{"compound": "Na2AuPb", "space_group": "F-43m", "method": "r2SCAN meta-GGA", "net moment [μB/atom]": 0.00}
{"compound": "TaNaO3", "space_group": "R3c", "method": "r2SCAN+rVV10", "net moment [μB/atom]": 0.00}